Calculated properties

- P guest atoms at the symmetric (10-12)[1-210] tilt boundary of hcp Ru, substitutional at Ru site, 2.92 solute atoms/nm²: LAK + Landauer transport (remark: the same calculation in r2SCAN missed its lab check on pure metals' clean boundaries; may not be converged) excess specific resistance relative to the clean boundary 0.004 fΩ m², area-specific resistance 0.554 fΩ m², R̄ 49.1 %, conductance per area from the Landauer formula 0.8872 ×10¹⁵ S/m²
- fcc Cu Σ13 (510)[001] symmetric tilt GB with Mn at the boundary, substitutional at Cu site, 1.02 solute atoms/nm²: r2SCAN + Landauer transport (remark: this method missed its lab check on pure metals' clean boundaries; the functionals differ widely on the added resistance; what a magnetic solute adds depends strongly on the functional; may not be converged) excess specific resistance relative to the clean boundary 0.017 fΩ m², area-specific resistance 0.129 fΩ m², R̄ 12.7 %, conductance per area from the Landauer formula 0.9856 ×10¹⁵ S/m²
- F solute occupying an interstitial site at a Σ75 (3 -4 0)/(2 -11 10) asymmetric boundary in bcc Mo, θ = 52.2°, number 2 of 129 candidate sites, most stable first, ranked by a machine-learned force field, solute areal density 0.67 nm⁻²: LAK + Landauer transport (remark: the same calculation in r2SCAN missed its lab check on pure metals' clean boundaries) excess specific resistance relative to the clean boundary 0.040 fΩ m², area-specific resistance 1.04 fΩ m², average reflection probability R for electrons incident from the (3 -4 0) grain 54.5 %, average reflection probability R for electrons incident from the (2 -11 10) grain 53.8 %, conductance per area from the Landauer formula 0.5212 ×10¹⁵ S/m²